DFT results

(2×2)-O_hcp/Ru(0001) at θ_O = 0.25, C atom (bonded to O, and to Ru of the surface) of intact adsorbed CO, coverage 0.99 per nm² by r2SCAN+rVV10 -> bond distance R(C–O) 1.15 Å, adsorbate–surface C–Ru bond length 1.89 Å, height z (z = 0 at the top heavy atom of the adsorbate-free surface) 0.8 Å
a-InGaZnO (In:Ga:Zn = 2:2:1), Ga atom (bonded to 4 O and 1 H; to 4 O without the defect; 1.91 Å from the defect) at interstitial H (charge -1; as H on metal; nearest metals In at 1.8 Å, Ga at 1.9 Å, Zn at 3.3 Å, In at 3.4 Å and In at 3.4 Å) by DFT-r2SCAN (remark: such values missed their lab check; a learned potential made the glass; usually not the lowest form at this charge; includes a lasting rearrangement of the glass) -> gallium-71 quadrupolar coupling C_Q 19.9 MHz, quadrupolar asymmetry parameter η_Q 0.21
the gas-phase dissociative ionization e⁻ + SnH2(OMe) → SnH2 + OCH3⁺ (rearranged) + 2 e⁻ by ωB97M-V//ωB97X-D3(BJ) (remark: not checked against measurements) -> 0 K thermochemical limit for the reaction 9.29 eV
elemental silicon (Si) (space group Fd3̄m), substitutional Sn solute on the Si site at a coherent (111) twin boundary, charge 0 by r2SCAN (VASP) (remark: not checked against measurements; no larger than its uncertainty) -> Δγ per 1% of sites (dilute random solution estimate) -0.4 mJ/m²
the gas-phase dissociative ionization e⁻ + AlMe(CF3) → AlMe⁺ + CF3 + 2 e⁻ by B2GP-PLYP-D3(BJ)//ωB97X-D3(BJ) (remark: not checked against measurements) -> 0 K thermochemical limit for the reaction 9.52 eV
sinoite (disilicon dinitride oxide), S(N) center by DD-RSH-CAM -> d_min(S–Si), q = +1 2.10 Å, S off-site displacement, q = +1 0.68 Å, d_min(S–Si), q = -1 2.05 Å, S off-site displacement, q = -1 1.89 Å, d_min(S–Si), q = -3 2.26 Å, S off-site displacement, q = -3 2.11 Å
an extra Co atom in fluorosilicate glass (SiOF) with 7% F, charge 0, mean over cells by DD-PBE0 on r2SCAN geometries (remark: not checked against measurements; the glass is a bond-switching model; an electronic state is unsure) -> migration energy barrier to a distance of 10 Å, referenced to the lowest site 1.55 eV
Br atom transfer from adsorbed MoOBr₃ to the Si-terminated (112) surface of tetragonal MoSi₂, leaving MoOBr₂* by rev-vdW-DF2 (remark: this method missed its lab check) -> transition-state energy relative to the adsorbed reactant 0.26 eV
third transition state in the aqueous cleavage of the Si-O bond of Si(OSiH3)2(OH)-OSiH3 (a cluster model of SiO2) by HF with H3PO4, 3 further explicit waters, etchant at 1 mol/L, its parts already together, associative path; at this point: Si-O breaks by ωB97M-V/SMD//B3LYP-D4 -> Wiberg bond order (WBO) of the silicon–oxygen bond to the leaving group 0.20, central Si atomic charge (IAO) 1.96 e, net atomic charge of the leaving O from IAO population analysis -0.86 e
ZrCp(NMe2)3 adsorbed on amorphous HfO2 with 6.7 OH per nm², coverage 0.84 per nm², intact by rev-vdW-DF2//r2SCAN+rVV10 (remark: not checked against measurements; one small patch, and a learned potential made the glass; a bond of the surface opens) -> adsorption energy, negative when adsorption is favourable -1.37 eV
reaction in which H₃PO₄ cleaves the Si–O bond of the borosilicate glass model fragment SiF₃-OB(OH)₂ in an aqueous medium, 3 further explicit waters, etchant at 1 mol/L, associative path by r2SCAN-D4/SMD//B3LYP-D4 (remark: this method missed its lab check; the change with temperature is unreliable; rough, as its top isn't a saddle) -> per-bond log10 TST rate (rate in s⁻¹) for 1 M etchant at T = 80 °C 7.7, per-bond log10 TST rate (rate in s⁻¹) for 1 M etchant at T = 160 °C 6.7
amorphous Al2O3 with 7.2 OH per nm², MoOF4 adsorbed on a full inhibitor layer of (dimethylamino)trimethylsilane (bound by SiMe3(NMe2) + H* → SiC3H9* + C2H7N; 2.7 per nm²), less one molecule per cell,, 1.11 nm² cell by r2SCAN+rVV10 (remark: one patch of a glass that a learned potential made; the slab has a lower form) -> shortest distance from the molecule's F to the surface's H 1.86 Å, shortest distance from the molecule's Mo to the surface's O 2.27 Å, Mo height of the precursor above the pristine layer's top heavy atom -1.4 Å, adsorbate net charge from Bader analysis -0.14 e
gas-phase reaction GaMe2(NSi2H6) → GaMe2 + NSi2H6, NSi2H6: disilylamido by a collision-limit estimate on ωB97M-V//PBE0-D3(BJ) (remark: not checked against measurements) -> common logarithm of an upper bound on the high-pressure-limit rate constant in s⁻¹ at 200 °C -26.5, common logarithm of an upper bound on the high-pressure-limit rate constant in s⁻¹ at 300 °C -18.5, common logarithm of an upper bound on the high-pressure-limit rate constant in s⁻¹ at 400 °C -12.9
bare (100) face of TiN, reaction ZrCl4 → ZrCl3* + Cl* at a full inhibitor layer of butanethiol (bound by BuSH → C4H9S* + ½ H2; 5.6 per nm²), 1.78 nm² cell, gas at 10 Pa by transition-state theory on rev-vdW-DF2//r2SCAN+rVV10 (remark: not checked against measurements; from a constrained structure, not a true saddle; other bonds change too; the inhibitors move aside, over an unknown barrier; the reference layer relaxed to a lower form; the top may be a constrained point on the way into the layer; with estimated vibrations) -> common logarithm of the forward reaction rate coefficient (per second, from the adsorbed state) at 250 °C -17.7
reduced-density amorphous InGaZnO₄ (ρ = 5.24 g cm⁻³), O atom (bonded to 1 In, 1 Ga and 2 Zn; 3.29 Å from the defect) at an O vacancy (charge 0; the missing O was bonded to 1 Ga and 2 Zn; nearest metals Ga at 1.4 Å, Zn at 1.6 Å, Zn at 2.4 Å, Zn at 3.2 Å and In at 3.5 Å) by HSE06 on r2SCAN geometries (remark: such values missed their lab check; a learned potential made the glass) -> C_Q (e²qQ/h) of ¹⁷O 1.63 MHz
aqueous conversion of [Sn(NH3)2(H2O)2]²⁺ (distorted seesaw, singlet) to [Sn(NH3)2(H2O)]²⁺ (trigonal pyramidal, singlet), balanced by liquid water by LC-ωPBE-D3(BJ)/SMD//B3LYP-D4 with no outer waters (remark: not checked against measurements) -> standard Gibbs energy change at 25 °C 5.7 kJ mol⁻¹
carborundum (SiC) (space group P6₃mc), substitutional Si on the C site at the (6,2) double Shockley stacking fault on the (0001) plane, 4H polytype, Zhdanov numbers counted towards the Si face, charge 0, relative to its cubic site in the bulk by r2SCAN (VASP) (remark: not checked against measurements) -> segregation energy in a cubic-stacked layer 0.9 Å from the fault centre towards the cation face 0.029 eV, site energy at 1.6 Å from the fault center toward the anion face (cubic stacking) 0.029 eV, segregation energy in a cubic-stacked layer 3.5 Å from the fault centre towards the cation face 0.032 eV, site energy at 4.1 Å from the fault center toward the anion face (cubic stacking) 0.021 eV, E_seg (hexagonal stacking, 13.5 Å from the fault midplane toward the cation face) 0.040 eV
the gas-phase ion-pair formation e⁻ + AlMe2(NMe3) → AlMe(NMe3)⁺ + CH3⁻ + e⁻ by CCSD(T)//ωB97X-D3(BJ) (remark: not checked against measurements) -> 0 K thermochemical limit for the reaction 8.28 eV
gaseous phosphorus pentafluoride (PF5), P atom (bonded to 5 F), isolated molecule by r2SCAN ΔSCF on r2SCAN+rVV10 geometries -> binding energy E_b of the phosphorus 2p3/2 level with respect to the vacuum level on a scale anchored to one measured peak 144.50 eV, P 2p3/2 core-level shift with respect to P bound to 3 H atoms in gaseous PH₃ 7.46 eV, P 2p3/2 BE shift, initial-state part (reference: P bonded to 3 H in gas-phase PH₃) 6.84 eV, final-state relaxation contribution to the P 2p3/2 chemical shift from phosphorus bonded to 3 hydrogen atoms in the free PH₃ molecule 0.62 eV
cubic diamond (carbon), Cu(C) center by DD-RSH-CAM (remark: this method missed its lab check) -> lowest stable charge state -2 e
hydroxylated (101) face of α-cristobalite (SiO₂) bearing 4.9 Q³ silanols per nm², etch step (*O)3SiBr + HF(g) → (*O)2SiBrF + *OH (HF breaking the Si-O back bond), 1.63 nm² cell by RPBE//r2SCAN+rVV10 (remark: r2SCAN+rVV10 missed its lab check on barriers) -> barrier height ΔE‡ above the adsorbed pre-reaction complex 1.68 eV, transition-state energy relative to the separated reactants 1.36 eV, E_a,rev 0.02 eV, overall energy barrier (largest rise from any state to a later one) 1.71 eV
β-Si3N4(0001) with 6.0 OH and 6.0 NH per nm², carrying the product of O-H* + Ru(tmm)(CO)3 → O-Ru(CO)3(tmm·H)*, reaction Ru(CO)3(tmm·H)* + H2 → Ru(CO)2(tmm·H)(H2)* + CO, 1.50 nm² cell, gas at 10 Pa by transition-state theory on rev-vdW-DF2//r2SCAN+rVV10 (remark: not checked against measurements; a lower path may exist; the ligand could probably leave far faster unaided; the slab has a lower form) -> log10 of net reaction events per site per second at 150 °C, disregarding competing reactions -7.9, log10 of net reaction events per site per second at 250 °C, disregarding competing reactions -5.3, log10 of net reaction events per site per second at 350 °C, disregarding competing reactions -3.5, log10 of net reaction events per site per second at 450 °C, disregarding competing reactions -2.2
reaction AlCpI* → Al(Cp)* + I* on Al-terminated Al3Ti(110) by rev-vdW-DF2 (remark: this method missed its lab check; only an estimate, as no saddle converged) -> transition-state energy relative to the adsorbed reactant 0.29 eV
a-InGaZnO (In:Ga:Zn = 1:3:6), O atom (bonded to 1 Ga and 2 Zn; 3.03 Å from the defect) at an O vacancy holding one H (charge -1; as H on metal; the missing O was bonded to 1 Ga and 3 Zn; nearest metals Zn at 1.4 Å, Zn at 1.4 Å, Zn at 1.6 Å, Zn at 3.4 Å and Zn at 3.4 Å) by DFT-r2SCAN (remark: not checked against measurements; a learned potential made the glass; metals trap two of the electrons, and in HSE06 such forms are almost never as stable as charge +1; without the cell's charged background, about 0.2 eV higher per unit of positive charge; with the core hole its sign may differ) -> O 1s XPS binding energy shift (initial-state approximation) referenced to the mean of all O sites in the defect-free film -0.49 eV, defect-induced initial-state shift in the O 1s binding energy of the same atom -0.17 eV
a-InGaZnO (In:Ga:Zn = 4:1:1), O atom (bonded to 1 In, 1 Ga and 1 Zn; 3.66 Å from the defect) at an O vacancy (charge 0; the missing O was bonded to 1 In, 1 Ga and 2 Zn; nearest metals Ga at 1.6 Å, In at 1.7 Å, Zn at 2.4 Å, Zn at 2.5 Å and Zn at 3.5 Å) by LAK on r2SCAN geometries (remark: such values missed their lab check; a learned potential made the glass) -> C_Q (e²qQ/h) of ¹⁷O 5.10 MHz
a-InGaZnO (In:Ga:Zn = 4:2:3), O atom (bonded to 1 In and 2 Ga; 3.68 Å from the defect) at an O vacancy (charge +2; the missing O was bonded to 3 In; nearest metals In at 2.3 Å, In at 2.4 Å, In at 2.7 Å, Ga at 3.0 Å and Zn at 3.1 Å) by LAK on r2SCAN geometries (remark: such values missed their lab check; a learned potential made the glass; includes a lasting rearrangement of the glass) -> C_Q (e²qQ/h) of ¹⁷O 3.55 MHz
the gas-phase dissociation WHF5 → WF5 + H by r2SCAN-D4//ωB97X-D3(BJ) (remark: not checked against measurements) -> 0 K bond dissociation energy 2.24 eV
non-crystalline In₂O₃, In atom (bonded to 5 O at 2.06 to 2.23 Å), defect-free, quenched sample 4 by r2SCAN with semicore states (remark: such values missed their lab check, which had only other elements; a learned potential made the glass) -> C_Q (e²qQ/h) of ¹¹⁵In 128 MHz
adsorbed OH on θ-phase TaN(0001) with every next-layer N site taken by NH, coverage 1.12 per nm², reacted: OH2 (with H from the surface, unbound) by r2SCAN+rVV10 (remark: not checked against measurements; an idealized termination; other products may be lower) -> reactive adsorption energy E_ads vs. gas-phase adsorbate (more negative = stronger binding) -2.51 eV
bare (110)-oriented molybdenum surface, C atom (bonded to 2 H and 2 C; one of 2 alike) of intact adsorbed tricarbonyl(1,3-cyclohexadiene)ruthenium, coverage 0.89 per nm² by RPBE ΔSCF on r2SCAN+rVV10 geometries (remark: not checked against measurements; a charge-transfer final state, so the main line may lie higher) -> core-level C 1s binding-energy shift (relative to C bonded to 2 H and 2 C in gaseous Ru(chd)(CO)3, after adding the adsorbate-free surface's work function) -1.27 eV
amorphous In-Ga oxide (In:Ga = 1:1), Ga atom (neighbours O at 1.82, 1.85, 1.86 and 1.90 Å; nearest metal In at 3.00 Å), defect-free, quenched sample 4 by r2SCAN ΔSCF (remark: not checked against measurements; a learned potential made the glass) -> Ga 2p chemical shift in binding energy, referenced to the average of all Ga sites in the defect-free film 0.30 eV
initially bare Cu(111), after adsorbing 4.6 O per nm², reaction 1/2 O2(g) → O(surface), 0.66 nm² cell by r2SCAN+rVV10 (remark: this method missed its lab check) -> mean ΔE_rxn from zero up to this coverage -1.89 eV, interval-averaged reaction energy (coverage from 1.5/nm² to the current coverage) -1.90 eV